compound; symmetry; theory; mean Bader charge (Rb) [e]; mean Bader charge (Ca) [e]; mean Bader charge (Sc) [e]; mean Bader charge (Br) [e]
RbCaScBr6; P-31c; r²SCAN+rVV10; 0.86; 1.56; 1.94; -0.73